{"compound": "SrIn2TiO6", "space_group": "R32", "method": "BLYP", "remark": "without LO-TO splitting", "top zone-centre optical mode [cm^-1]": 632}